formula	functional	remark	result
one Br atom on free-standing graphene with a divacancy whose 4 rim atoms each carry one H	r2SCAN+rVV10	r2SCAN+rVV10 missed the one such barrier measured	E(TS) − E(sheet) − E(free atom) for passage through the sheet 3.47 eV; saddle-point energy for passage through the sheet, referenced to ½ Br2 4.62 eV; saddle-point energy for passage through the sheet, relative to the pristine-sheet adatom 4.21 eV
lone hafnium atom on a free-standing one-layer 1H-NbS2 membrane with one vacant S column (two S atoms missing)	RPBE on rev-vdW-DF2 geometries	the same calculation in r2SCAN+rVV10 missed its lab check	saddle-point energy for passing through, measured from the free-atom limit -4.94 eV; saddle-point energy for permeation through the sheet, relative to an adatom on the pristine sheet 1.94 eV
1H-WS2 monolayer (free-standing) with two nearest-possible S vacancies on opposite faces, plus one Se atom	RPBE-D3(0) on r2SCAN+rVV10 geometries	r2SCAN+rVV10 missed the one such barrier measured; bonds of the sheet break open; partly strain, at r2SCAN+rVV10's lattice constant	E(TS) − E(sheet) − E(free atom) for passage through the sheet -0.24 eV; saddle-point energy for passage through the sheet, relative to the pristine-sheet adatom 1.15 eV
1H-WSe2 monolayer (free-standing) with two nearest-possible Se vacancies on opposite faces, plus one H atom	HSE06-D3(BJ) on r2SCAN+rVV10 geometries	r2SCAN+rVV10 missed the one such barrier measured; partly strain, at r2SCAN+rVV10's lattice constant	E(TS) − E(sheet) − E(free atom) for passage through the sheet -2.09 eV; saddle-point energy for passage through the sheet, referenced to ½ H2 0.16 eV
isolated Ta atom on suspended defect-free single-layer 2H-WSe2, strained 4% biaxially in tension	RPBE on r2SCAN+rVV10 geometries	the same calculation in r2SCAN+rVV10 missed its lab check; may not be converged	saddle-point energy for passing through, measured from the free-atom limit -0.59 eV
single Hf atom on freestanding 1H-MoSe2 monolayer with two adjacent Se column vacancies (four Se atoms missing)	r2SCAN+rVV10	this method missed its lab check	saddle-point energy for passing through, measured from the free-atom limit -5.73 eV; energy of the penetration transition state referenced to bulk Hf 0.96 eV; saddle-point energy for permeation through the sheet, relative to an adatom on the pristine sheet -3.41 eV
one F atom on free-standing graphene with a single C vacancy whose 3 rim atoms are replaced by N	HSE06-D3(BJ) on r2SCAN+rVV10 geometries	r2SCAN+rVV10 missed the one such barrier measured; partly strain, at r2SCAN+rVV10's lattice constant	E(TS) − E(sheet) − E(free atom) for passage through the sheet 1.57 eV; saddle-point energy for passage through the sheet, referenced to ½ F2 2.32 eV; saddle-point energy for passage through the sheet, relative to the pristine-sheet adatom 2.81 eV
single Cl atom on free-standing single-layer 1H-WSe2 with a monovacancy in the upper Se plane	RPBE-D3(0) on r2SCAN+rVV10 geometries	r2SCAN+rVV10 missed the one such barrier measured; bonds of the sheet break open; partly strain, at r2SCAN+rVV10's lattice constant	E(TS) − E(sheet) − E(free atom) for passage through the sheet 4.17 eV; saddle-point energy for passage through the sheet, referenced to ½ Cl2 5.47 eV; saddle-point energy for passage through the sheet, relative to the pristine-sheet adatom 5.22 eV
single Zr atom on free-standing monolayer 1H-MoTe2 with one Te of the top layer substituted by O	HSE06+rVV10 on r2SCAN+rVV10 geometries	the same calculation in r2SCAN+rVV10 missed its lab check	saddle-point energy for passing through, measured from the free-atom limit -2.46 eV; saddle-point energy for permeation through the sheet, relative to an adatom on the pristine sheet 0.12 eV
one Zr atom on a free-standing h-BN sheet, one layer thick, with a 21.8° grain boundary built from 5-7 dislocation cores with N-N bonds	RPBE on r2SCAN+rVV10 geometries	the same calculation in r2SCAN+rVV10 missed its lab check; the highest hop lies on one face, not in the crossing	saddle-point energy for passing through, measured from the free-atom limit -0.03 eV; saddle-point energy for permeation through the sheet, relative to an adatom on the pristine sheet 0.43 eV
Ga adatom on free-standing graphene with a F-passivated six-atom pore (one ring missing), one F on each of the 6 rim atoms	HSE06+rVV10 on r2SCAN+rVV10 geometries	the same calculation in r2SCAN+rVV10 missed its lab check	saddle-point energy for passing through, measured from the free-atom limit -0.30 eV; saddle-point energy for permeation through the sheet, relative to an adatom on the pristine sheet 0.70 eV